Simulation summary

As in place of one Ni atom in the top plane of the ferromagnetic Ni(111) surface / r²SCAN+rVV10 on rescaled rev-vdW-DF2 geometries (remark: the same calculation in rev-vdW-DF2 missed its lab check on pure metals) / substitutional formation energy E_f (μ_As from gaseous AsH3 minus 3/2 H2, μ_Ni from ferromagnetic solid Ni) -2.27 eV / seg. energy (ref. like site at depth 4.0 Å, negative favors this site) -1.19 eV
gas-phase reaction MnI(CO)5 → MnI(CO)4 + CO / a collision-limit estimate on PBE0-D3(BJ) (remark: not checked against measurements) / log10 of an upper bound on the high-pressure rate constant in s⁻¹ at 200 °C 4.0 / log10 of an upper bound on the high-pressure rate constant in s⁻¹ at 300 °C 6.6 / log10 of an upper bound on the high-pressure rate constant in s⁻¹ at 400 °C 8.3
nickel monoaluminide in Pm-3m, Al-site B / DFT (r2SCAN) (remark: not checked against measurements) / defect formation energy relative to the lowest-energy B site at the Ni-rich limit where a native defect becomes spontaneous 0.00 eV / defect formation energy relative to the lowest-energy B site at the Al-rich limit where a native defect becomes spontaneous 0.35 eV / E_f − E_f,min for B sites at mid-range chemical potentials 0.00 eV
a-InGaZnO4 (low density, 5.24 g/cc), H atom (of a hydroxyl; nearest O at 0.973 and 2.14 Å; its O has Ga at 1.89 Å (which has 4 O), Zn at 2.02 Å (4 O)) at interstitial H (charge +1; as a hydroxyl; nearest metals Ga at 2.4 Å, Zn at 2.5 Å, Ga at 2.7 Å, Ga at 3.4 Å and Zn at 3.5 Å) / DFT (r2SCAN) (remark: such values missed their lab check, which had only other elements; a learned potential made the glass) / ²H quadrupolar coupling constant (C_Q) 0.274 MHz / quadrupolar asymmetry parameter ηQ 0.07
Mg substituting for Si at the Σ11 (113)[1-10] symmetric tilt grain boundary in fluorite CoSi2, 1.07 solute atoms per nm² / LAK + Landauer transport (remark: the same calculation in r2SCAN missed its lab check on pure metals' clean boundaries; may not be converged) / impurity-induced excess boundary resistance (resistance × area) -0.38 fΩ m² / specific resistance (resistance × area) 1.69 fΩ m² / mean electron reflection probability 57.2 % / Landauer G/A 0.3396 ×10¹⁵ S/m²
SiH3CH3(ads) → SiH2CH3(ads) + H(ads) on Si-terminated IrSi(011) (axes b < a < c) / optB88-vdW//rev-vdW-DF2 (remark: the same calculation in rev-vdW-DF2 missed its lab check; the saddle has no imaginary mode on a rigid slab; it probably has a faster way to split; the saddle is mainly another motion than the bond's breaking) / activation energy from the adsorbed reactant 0.04 eV / saddle-point energy with respect to the gaseous reactant -0.37 eV
α-cristobalite SiO2(101) surface with a single-silanol density of 4.9 nm⁻², reaction O-SiMe3* + HfCl4 → O-HfCl3* + SiMe3Cl (inhibitor's displacement; following O-H* + SiMe3(NMe2) → O-SiMe3* + HNMe2; the grafted Si is bonded to one O of the surface), 1.63 nm² cell / r²SCAN+rVV10 / bond distance of the new Hf-O bond in the product state 1.91 angstrom
a Si dangling bond (backed by three Si) near the interface of Al2O3 on Si(001), 0.5 Å into the Si from interface 2, the lower (001) face of Si against Al2O3, total charge 0, reaction: Si• + H2O → Si-OH + H / DFT (r2SCAN) (remark: one path at one site in one model; the released atom ends up bonded, not free; not checked against measurements) / ETS relative to neutral DB + H2O(g) 0.64 eV
HfSi in Pnma, interstitial Hf / r²SCAN + transition-state theory with r²SCAN vibrations (remark: this method missed its lab check on diffusion in compounds; its lowest form is Hf on Si's site plus Si interstitial; a lower path may exist) / log10 Dd ∥ c (defect diffusivity in cm²/s, T = 300 °C) -17.8
lone Mo adatom on an Cr-doped Mo(110) surface (1/4 of top-layer sites substituted) / DFT (PBEsol) (remark: the same calculation in r2SCAN+rVV10 missed its lab check on metal adatoms; the added element's arrangement is assumed) / atomic adsorption energy with respect to the isolated atom (negative means binding) -6.279 eV
native oxide of Co metal (wurtzite CoO(0001) model, 5.7 bridging OH groups per nm²), HfCl4 adsorbed on a full inhibitor layer of aniline (bound by aniline + OH* → C6H6N* + H2O; 3.6 per nm²), less one molecule per cell,, 1.40 nm² cell, gas at 10 Pa / transition-state theory on optB88-vdW//r²SCAN+rVV10 (remark: not checked against measurements; this method nearly closes the oxide's gap; with estimated vibrations) / log10(equilibrium coverage) of the molecularly adsorbed species at 250 °C, as a fraction of sites and with reactions neglected 0.0
HBr-adsorbed β-Ga2O3(010) (rearranged, initially clean, 2.9 molecules/nm²), reaction HBr(g) → HBr(surface, split or whole), 1.37 nm² cell / HSE06//r²SCAN+rVV10 (remark: not checked against measurements) / cumulative average reaction energy up to this coverage, starting from zero -2.38 eV / average reaction energy from 0.7 per nm² to this coverage -2.39 eV
diamond cubic Si in Fd-3m, Mg on Si's site, in its lowest form at each charge / hybrid DFT (HSE06) / relaxation volume of the defect with charge -1, electron chemical potential at the VBM 11.1 Å^3 / relaxation volume of the defect with charge -1, electron chemical potential at the CBM 14.0 Å^3 / dΔE_f/dε for (001) in-plane biaxial strain (positive in tension), q = -1, εF = 0 at the VBM -86 meV/% / minimum ∂E_form/∂ε over orientations, uniaxial tension along [110] with lateral relaxation, charge state -1, Fermi level at Ev -64 meV/% / max. dE_f/dε over orientations (uniaxial stress ∥ [110], tensile ε > 0, q = -1, EF = E_VBM) -16 meV/%
LaPdPb in P-62m, r2SCAN structure / DFT (PBEsol) / (ρ₀λ)_a, constant mean free path 55.7 ×10⁻¹⁶ Ω m² / c-axis ρ₀λ figure of merit in the constant-mean-free-path approximation 24.4 ×10⁻¹⁶ Ω m² / ratio λ/⟨σ⟩ of mean free path to direction-averaged conductivity (constant λ) 39.0 ×10⁻¹⁶ Ω m²
nitrogen-on-oxygen substitutional defect in In2O3 (amorphous), at an O site originally bonded to In at 2.12 Å, In at 2.13 Å, In at 2.26 Å, In at 2.36 Å / hybrid DFT (HSE06) (remark: a learned potential made the glass; not checked against measurements, and a related check on crystals missed; the RPA puts such levels lower in energy; one site in one model) / (+1/-1) thermodynamic transition level below the conduction band edge 0.48 eV
hcp Ru(0001) capped with Os2Al3-type Ru2Al3(110), listed from the bottom up, matched at 15:3 surface cells, strained by up to 1.8%, each crystal's close-packed rows turned from the last one's by 25° / RPBE (remark: the same calculation in r2SCAN missed its lab check; an idealized interface) / work of adhesion of Ru2Al3 on Ru 3.40 J/m2
gas-phase dissociative ionization e⁻ + SiF2(OtBu) → SiF2 + OtBu⁺ (rearranged) + 2 e⁻ / ωB97M-V//ωB97X-D3(BJ) (remark: not checked against measurements) / thermodynamic threshold (T = 0 K) 8.56 eV
surface reaction Ti(HCl)(NH2)_ads → Ti(NH2)_ads + HCl_ads at the N/Ti-terminated (100) surface of TiN / harmonic transition-state theory on r²SCAN+rVV10//rev-vdW-DF2 (remark: the same calculation in rev-vdW-DF2 missed its lab check on barriers; freeing the products takes more than this barrier; a reactant or product has no intact minimum) / lg(k_fwd/s⁻¹) at 200 °C 7.4 / lg(k_fwd/s⁻¹) at 300 °C 8.4 / lg(k_fwd/s⁻¹) at 400 °C 9.1
gaseous PtBr4, name: platinum tetrabromide / r²SCAN-D4//ωB97X-D3(BJ) (remark: the singlet is spin-contaminated, so the true gap is probably about twice this; a ground state's spin is unsure) / singlet–triplet splitting ΔEST (singlet minus triplet, no ZPE) 0.11 eV
dissociation of gaseous Sn(NCO)4⁻ into Sn(NCO)3⁻ and NCO / ωB97M-V//ωB97X-D3(BJ) (remark: not checked against measurements) / dissociation energy at 0 K 1.73 eV
amorphous In-Ga-Zn oxide (In:Ga:Zn = 2:1:3), In atom (bonded to 5 O; to 6 O without the defect; 2.51 Å from the defect) at an O vacancy holding one H (charge +1; as H on metal; the missing O was bonded to 1 In and 2 Zn; nearest metals Zn at 2.0 Å, Zn at 2.2 Å, In at 2.5 Å, Zn at 3.0 Å and In at 3.1 Å) / DFT (r2SCAN) (remark: not checked against measurements; a learned potential made the glass; without the cell's charged background, about 0.2 eV higher per unit of positive charge; with the core hole its sign may differ) / initial-state In 1s core-level binding energy shift relative to the In average in the defect-free film 0.21 eV / initial-state In 1s core-level binding energy shift relative to the same atom in the defect-free structure -0.07 eV
periclase (magnesia), missing Mg atom, charge +1, spin 3/2, about C2v symmetry, nucleus: O with 5 Mg at 2.12 to 2.23 Å, 2.97 Å from the atom with the most spin / PBEsol on HSE06 geometries (remark: HSE06, which gave the structure, may spread the hole too far) / isotropic hyperfine parameter a for ¹⁷O -8.20 MHz / uniaxial hyperfine constant b of the oxygen-17 nucleus (A∥ = a + 2b) -20.1 MHz / quadrupolar coupling constant χ of oxygen-17 -6.88 MHz / Voronoi spin population of the atom 0.490 electrons
a-Si:H supercell of composition H12Si108 (hydrogen atomic fraction 10%), reaction Si-Si + H2 → Si-H + H-Si of one molecule with one Si-Si bond, mean over 3 typical bonds / PBE0-D3(BJ) on r²SCAN+rVV10 geometries (remark: barely checked against measurements; a learned potential made the glass; some cells of the glass have a lower form; probably about 0.2 eV too low, to judge by coupled cluster on molecules) / ΔE‡ (relative to the separated gas molecule and glass) 2.04 eV
one Ir atom on free-standing graphene with a 21.8° tilt boundary of pentagons and heptagons, where it lands / r²SCAN+rVV10 (remark: the spin state depends on the k-mesh) / Hirshfeld magnetic moment of Ir 0.00 μ_B / N↑ − N↓ 0 μ_B
α-gallium(III) nitride, H-Ge pair (H_i–Ge_Ga), charge 0, Cs symmetry, local vibrational mode: the 3rd highest of 3 / DFT (r2SCAN) / fractional contribution of the defect's hydrogen atom to the kinetic energy of the mode 0.94 / polar angle θ of the displacement relative to c (defect H) 17 °
iridium in Fm-3m, F bound to a monovacancy, vacancies in equilibrium, under 1 bar each of HF and H2, if no compound forms / r²SCAN+rVV10 on rescaled r²SCAN geometries (remark: not checked against measurements) / common logarithm of the equilibrium F-to-host atom ratio in solid solution at 100 °C -64.1 / common logarithm of the equilibrium F-to-host atom ratio in solid solution at 400 °C -36.9 / common logarithm of the equilibrium F-to-host atom ratio in solid solution at 800 °C -24.2
the reaction Ru(PhEt)(chd)(g) + 22 O3(g) → Ru(s) + C6H6(g) + 8 CO2(g) + 22 O2(g) + 6 H2O(g), PhEt: ethylbenzene, chd: 1,3-cyclohexadiene / ωB97M-V with measured sublimation enthalpies (remark: this method missed its lab check) / change in enthalpy on reaction, ΔH, at 298 K -89.90 eV
substrate-free ZrO2 film with a thickness of 8 cation layers, cut parallel to the (101) plane of the polar Pca21 crystal, polar axis c, with 1 H2O taken up on each face and 1 × (H⁺ taken off on the positive face and H⁺ added on the negative face) per 37 Å² cell / r²SCAN+rVV10 (remark: not checked against measurements) / interlayer spacing between cation layers 7 and 8 (numbered from the positively polarized surface) 1.749 angstrom
4H-carborundum, Ni at an interstitial site, 4H polytype, charge +1, spin 1/2, about Cs symmetry, nucleus: C with 4 Si at 1.88 to 1.89 Å, 4.74 Å from the atom with the most spin, mean of 2 alike / r²SCAN on HSE06 geometries / Voronoi spin population of the atom 0.026 electrons
monoclinic HfO2 in P21/c, Ti on Hf's site / hybrid DFT (HSE06) (remark: this method missed its lab check on levels) / 300 K emission peak width (FWHM) for capture of a VBM hole by the -1 charge state 0.69 eV
heavily doped Ge (Fd-3m) with P substituting for 1.56% of the host atoms (6.8×10²⁰ cm⁻³), periodic array of neutral dopants, at the undoped r2SCAN lattice, no spin-orbit coupling, conduction band edge taken at L / HSE06 on r²SCAN geometries (remark: not checked against measurements) / doped-to-undoped band velocity ratio at the Fermi surface, corrected for supercell band folding 0.97 / unfolded spectral weight at the Fermi wave vector kF 87 % / phosphorus admixture in the band at the Fermi energy 6.8 % / pre-doping band weight on the replaced atom at EF 1.6 %
amorphous Ga-Zn oxide (Ga:Zn = 1:2), Zn atom (neighbours O at 1.95, 1.97, 1.97 and 1.98 Å; nearest metal Zn at 2.85 Å; 3.56 Å from the defect) at interstitial H (charge 0; as H on metal; nearest metals Zn at 1.7 Å, Zn at 1.9 Å, Ga at 2.9 Å, Zn at 3.6 Å and Ga at 3.7 Å) / HSE06 on r²SCAN geometries (remark: a learned potential made the glass; the structure isn't a minimum in HSE06; this form is never the stable one in HSE06) / local s spin magnetization inside the PAW sphere -0.001 electrons / spin-up minus spin-down p occupancy of the atom's PAW sphere -0.001 electrons / d-projected spin population within the atomic PAW sphere 0.001 electrons